We ran DFT-PBEsol on Sr incorporated on the Ca sublattice in Ca2Cu4Ge4Y (C2/m) (1 in 6) and found that its density of states within about 0.4 eV of the Fermi energy is 0.420 states/eV per atom.
When the (110) surface of AlCrMn2 (P4/mmm) (4.0 Å film) is calculated with PET-OMat-S (machine-learned potential), the surface formation energy is 2.04 J/m^2.
We ran hybrid DFT (HSE06) on the (110) surface of Ni5Pt4 (C2/m) (6.7 Å film) and found that its E_vac − EF is 4.60 eV.
When the (001) surface of AuLa2 (Pnma) (18.8 Å film) is calculated with WC (remark: doubtful: it includes the strain energy of another functional's geometry), the surface formation energy is 1.08 J/m^2.
When Li incorporated on the Ga sublattice in Ca3GaIr2 (R-3c) (1 in 4) is calculated with DFT (r2SCAN), the density of states within about 0.4 eV of the Fermi energy is 0.464 states/eV per atom.
When Cu incorporated on the Sn sublattice in orthorhombic Cd2O4Sn (1 in 4) is calculated with DFT-PBEsol, the total magnetic moment per cell is 0.999 μ_B and the highest spin moment of any atom is 0.388 μ_B.
We ran r²SCAN+SOC on a neutral native Al interstitial in Al11CaRh (P-1) (26-atom cell) and found that its density of states within about 0.4 eV of the Fermi energy is 0.367 states/eV per atom.
When the (10-10) surface of TiNb2Ru3 (P-3m1) (11.4 Å film) is calculated with HSEsol (remark: doubtful: it includes the strain energy of another functional's geometry), the surface formation energy is 2.61 J/m^2.
We ran SevenNet-l3i5 (machine-learned potential) on a neutral missing Pd atom (12-fold site) in Ge2La2Pd5 (P4/mmm) (36-atom cell, from the pure elements) and found that its E_f is 1.13 eV.
We ran DFT (r2SCAN) on As2Hf3P2Zr3 (Cm) and found that its V/N is 19.8 Å³ per atom.
When AgSn (I4/m) is calculated with r²SCAN+D3(BJ)-ATM, the ΔEf is 0.10 eV atom⁻¹.
When a neutral missing Mn atom in B2FeMn2 (P4/mbm) (40-atom cell) is calculated with DFT (r2SCAN), the density of states within about 0.4 eV of the Fermi energy is 0.504 states/eV per atom, the spin polarization ratio near the Fermi energy is 26.55 %, the total magnetic moment per cell is 49.93 μ_B and the highest spin moment of any atom is 2.512 μ_B.
We ran PET-OMAD-S (machine-learned potential) on Cd incorporated on the Al sublattice in AlNb6W (Pm-3) (1 in 4) and found that its substitution energy is 1.26 eV.
We ran DFT (LDA) on the (110) surface of AsNi5 (C2/m) (12.2 Å film) and found that its density of states within about 0.2 eV of the Fermi energy is 1.407 states/eV per atom.
When CuGaNSr (P4/nmm) is calculated with DFT (r2SCAN) (remark: doubtful), the density of states within about 0.2 eV of the Fermi energy is 0.260 states/eV per atom.
We ran SevenNet-0 (machine-learned potential) on GePtZr (P6_3mc) and found that its bulk modulus B is 125 GPa.
We ran hybrid DFT (HSE06) on the (10-10) surface of K2HF (R-3m) (6.7 Å film) and found that its calculated E_gap is 2.14 eV.
We ran mBEEF on the (010) surface of BaCF (C2/m) (10.8 Å film) (remark: doubtful: it includes the strain energy of another functional's geometry) and found that its surface formation energy is 0.55 J/m^2.
When GaIn2N3 (Cc) is calculated with hybrid DFT (HSE06), the onset energy of strong light absorption (abs. coeff. 10/μm) is 2.432 eV, the optical reflectance for 589 nm light is 19.56 %, the n(589 nm) is 2.529, the optical constant k at λ = 589 nm is 0.349, the n(193 nm) is 2.497 and the optical constant k at λ = 193 nm is 1.066.
We ran r²SCAN+D3(BJ) on ReS5SeTa2 (Cm) and found that its V/N is 19.0 Å³ per atom.
When O2SSr (Aea2) is calculated with MS1, the directional harmonic mean hole mass ⟨1/mh*⟩⁻¹ is 1.751 m_e.
We ran DFT (LDA) on the (001) surface of C4NbTa4 (I4/m) (4.4 Å film) (remark: doubtful: it includes the strain energy of another functional's geometry) and found that its surface formation energy is 2.56 J/m^2.
When the (110) surface of Cu2SeSiTe2 (Cmc2_1) (12.1 Å film) is calculated with WC, the ionization energy is 4.79 eV.
When Cr incorporated on the Mg sublattice in rock-salt MgSe (Fm-3m) (1 in 16) is calculated with mBJ, the total magnetic moment per cell is 4 μ_B and the highest spin moment of any atom is 3.692 μ_B.
When the (100) surface of AgAlCu (I4mm) (6.3 Å film) is calculated with DFT (LDA) (remark: doubtful: it includes the strain energy of another functional's geometry), the surface formation energy is 1.61 J/m^2.
When HfMoSi6Ti (P2) is calculated with optPBE-vdW, the density of states within about 0.4 eV of the Fermi energy is 0.294 states/eV per atom.
We ran BEEF-vdW on Sn incorporated on the Ge sublattice in Cu2GeO4 (C2/c) (1 in 4) and found that its total magnetic moment per cell is 0.000 μ_B and its highest spin moment of any atom is 0.584 μ_B.
When the (11-20) surface of FeMnNi2 (R3m) (6.1 Å film) is calculated with DFT-PBEsol (remark: doubtful), the average distance from each atom to its closest neighbor is 2.377 Å, the slab thickness d between the centres of the outermost atoms is 5.058 Å and the minimum nearest-neighbour distance is 2.361 Å.
When a neutral Ge vacancy (next to 6 Ni and 3 Ti) in TiNiGe (P31m) (27-atom cell) is calculated with hybrid DFT (HSE06), the density of states within about 0.4 eV of the Fermi energy is 0.450 states/eV per atom.
We ran SevenNet-l3i5 (machine-learned potential) on W2ReMoSn2 (Cmcm) and found that its polycrystalline shear modulus in the Voigt-Reuss-Hill approximation is 34.01 GPa, its E_VRH is 94.19 GPa, its highest zone-center phonon frequency of the computed cell is 187.8 cm^-1, its energy relative to the composition-weighted average of WMoSn and WReSn in their I4/mmm forms is 46.01 meV per atom, its Hill-averaged Poisson ratio is 0.385 and its speed of sound (longitudinal, polycrystalline) is 3.783 km s⁻¹.
We ran DFT-PBEsol on a neutral Ni vacancy (site 3 of 3) in FePt2Ni5 (Cmmm) (32-atom cell, from the pure elements) and found that its E_f is 1.22 eV.
When a neutral Sc-on-Cu antisite in Sc2ZrNiCu2Al3 (Amm2) (36-atom cell, from the pure elements) is calculated with r²SCAN+rVV10+SOC (remark: doubtful: it includes the strain energy of another functional's geometry), the E_f is 2.50 eV.